DFT results

[r2SCAN meta-GGA] orthorhombic RuRh2NiAl4 (Amm2), neutral nickel-on-rhodium antisite defect (site 1 of 2), 32-atom cell: near-Fermi-level density of states (DOS, window half-width ≈ 0.4 eV) = 0.337 states/eV per atom
[DFT-LDA] hexagonal IrAl3 (P63/mmc), cadmium dopant on an iridium site, 25% Cd (remark: doubtful: the cells may differ in a second way, such as a distortion that only some of them made, so their differences needn't come from the stated change): near-Fermi-level density of states (DOS, window half-width ≈ 0.4 eV) = 0.279 states/eV per atom
[OFR2] tetragonal W5Ta4 (I4/mmm): near-Fermi-level density of states (DOS, window half-width ≈ 0.4 eV) = 0.658 states/eV per atom
[r2SCAN meta-GGA] rhombohedral ZnWF6 (R-3), neutral tungsten vacancy, 32-atom cell: near-Fermi-level density of states (DOS, window half-width ≈ 0.4 eV) = 0.572 states/eV per atom
[HSE06 hybrid DFT] ThSi2 (P6/mmm), neutral Si vacancy, 24-atom cell: near-Fermi-level density of states (DOS, window half-width ≈ 0.4 eV) = 0.439 states/eV per atom
[mBEEF] tetragonal USn3 (P4/mmm), neutral uranium vacancy, 32-atom cell: near-Fermi-level density of states (DOS, window half-width ≈ 0.4 eV) = 0.991 states/eV per atom, degree of spin polarisation around E_F = 19.14 %, max. atomic spin moment m_s = 2.442 μ_B
[DFT (PBEsol)] trigonal Ge9Si2C (P3m1): near-Fermi-level density of states (DOS, window half-width ≈ 0.4 eV) = 0.111 states/eV per atom
[PBEsol+SOC] Mg4LaCePtCu (Amm2): near-Fermi-level density of states (DOS, window half-width ≈ 0.4 eV) = 1.449 states/eV per atom, max. atomic spin moment m_s = 0.569 μ_B, magnitude of the largest atomic orbital magnetic moment = 0.689 μ_B, ΔH_mix relative to Mg4La2PtCu (Amm2) and Mg4Ce2PtCu (Amm2) = -4.478 meV/atom
[HSE06 hybrid DFT] FeIr4Al3 (P4/mmm), neutral Fe vacancy, 32-atom cell: near-Fermi-level density of states (DOS, window half-width ≈ 0.4 eV) = 0.130 states/eV per atom, degree of spin polarisation around E_F = 12.09 %, net spin magnetisation per cell = 13.34 μ_B, max. atomic spin moment m_s = 3.707 μ_B
[DFT (PBEsol)] trigonal Hf2Zr3CrN6 (P-3m1), vanadium dopant on a hafnium site, 1 in 6: near-Fermi-level density of states (DOS, window half-width ≈ 0.4 eV) = 0.323 states/eV per atom, degree of spin polarisation around E_F = -8.21 %, net spin magnetisation per cell = 6.387 μ_B, max. atomic spin moment m_s = 1.869 μ_B
[AM05] Au4Ag3Bi (Pmma) (remark: doubtful): near-Fermi-level density of states (DOS, window half-width ≈ 0.4 eV) = 0.275 states/eV per atom
[HSE12s] orthorhombic TaNb2N3 (Imm2), oxygen dopant on a nitrogen site (site 4 of 4), 1 in 12: near-Fermi-level density of states (DOS, window half-width ≈ 0.4 eV) = 0.104 states/eV per atom
[OFR2] Zr7In (Fm-3m): near-Fermi-level density of states (DOS, window half-width ≈ 0.4 eV) = 1.386 states/eV per atom
[DFT (PBEsol)] orthorhombic AuAg12Sn3 (Amm2), neutral silver vacancy (site 2 of 7), 32-atom cell: near-Fermi-level density of states (DOS, window half-width ≈ 0.4 eV) = 0.301 states/eV per atom
[TM] orthorhombic ordered Na0.5Li0.5PoSeS (F222): near-Fermi-level density of states (DOS, window half-width ≈ 0.4 eV) = 0.227 states/eV per atom
[HSE06 hybrid DFT] trigonal HfTa3Nb2N6 (P3m1), neutral hafnium-on-tantalum antisite defect (site 3 of 3), 48-atom cell: near-Fermi-level density of states (DOS, window half-width ≈ 0.4 eV) = 0.150 states/eV per atom
[DFT (PBEsol)] tetragonal AuCu2SiS4 (I-42m) (remark: doubtful: the average over energy may be far from the value at the Fermi level itself, and can even change the other way): near-Fermi-level density of states (DOS, window half-width ≈ 0.4 eV) = 0.485 states/eV per atom
[r2SCAN meta-GGA] rhombohedral Y5Zr3N8 (R-3m), neutral yttrium vacancy (site 2 of 3), 32-atom cell: near-Fermi-level density of states (DOS, window half-width ≈ 0.4 eV) = 0.132 states/eV per atom
[SOGGA11] rhombohedral Y3Sc2 (R-3m), neutral yttrium-on-scandium antisite defect, 35-atom cell: near-Fermi-level density of states (DOS, window half-width ≈ 0.4 eV) = 1.721 states/eV per atom
[r2SCAN+SOC] Hf2TeSe7 (Pm): near-Fermi-level density of states (DOS, window half-width ≈ 0.4 eV) = 0.124 states/eV per atom, ΔH_mix relative to HfTe4 (P4/mcc) and HfSe4 (P4/mcc) = 2.630 meV/atom
[HSE06 hybrid DFT] cubic nickel diantimonide (Pa-3), neutral antimony vacancy, 24-atom cell: near-Fermi-level density of states (DOS, window half-width ≈ 0.4 eV) = 0.326 states/eV per atom
[HSE06 hybrid DFT] TiSn2PtSe8 (P2/m), neutral Se vacancy (next to 1 Sn and 2 Ti), 24-atom cell: near-Fermi-level density of states (DOS, window half-width ≈ 0.4 eV) = 0.074 states/eV per atom
[vdW-DF3-opt2] orthorhombic TaMoS4 (Pmma): near-Fermi-level density of states (DOS, window half-width ≈ 0.4 eV) = 0.490 states/eV per atom
[BEEF-vdW] monoclinic ordered In0.6Al0.4As (C2/m), neutral aluminum vacancy, 30-atom cell: near-Fermi-level density of states (DOS, window half-width ≈ 0.4 eV) = 0.510 states/eV per atom
[DFT (PBEsol)] hexagonal Cu2Si (P-62m), neutral interstitial hydrogen, 27-atom cell: near-Fermi-level density of states (DOS, window half-width ≈ 0.4 eV) = 0.269 states/eV per atom
[r2SCAN meta-GGA] orthorhombic FeIrCo4 (Pmmm), platinum dopant on an iron site, 1 in 6 (remark: not the ground state): near-Fermi-level density of states (DOS, window half-width ≈ 0.4 eV) = 0.857 states/eV per atom, degree of spin polarisation around E_F = -56.16 %, net spin magnetisation per cell = 65.27 μ_B, max. atomic spin moment m_s = 3.015 μ_B
[vdW-DF3-opt1] Ba3CaNi (R-3m), Zn substituting for Ni, 1 in 7: near-Fermi-level density of states (DOS, window half-width ≈ 0.4 eV) = 0.981 states/eV per atom
[r2SCAN+SOC] Ba2Au3Zn4Sn (P-4m2), neutral C interstitial, 30-atom cell: near-Fermi-level density of states (DOS, window half-width ≈ 0.4 eV) = 0.403 states/eV per atom
[GFN1-xTB (tight binding)] monoclinic InB5P3As3 (Cm), neutral indium-on-arsenic antisite defect (next to 2 B), 36-atom cell (remark: doubtful: it relaxed to a cell whose proportions differ from the given one's by over 8%): near-Fermi-level density of states (DOS, window half-width ≈ 0.4 eV) = 0.232 states/eV per atom
[r2SCAN+SOC] trigonal HfPdIn (P31m), lead dopant on an indium site, 1 in 9: near-Fermi-level density of states (DOS, window half-width ≈ 0.4 eV) = 0.451 states/eV per atom
[AM05] tetragonal YZrGe (I4/mmm), arsenic dopant on a germanium site, 1 in 10: near-Fermi-level density of states (DOS, window half-width ≈ 0.4 eV) = 1.023 states/eV per atom
[DFT (PBEsol)] tetragonal Nb4N5 (I4/m), silver dopant on a niobium site, 1 in 16: near-Fermi-level density of states (DOS, window half-width ≈ 0.4 eV) = 0.201 states/eV per atom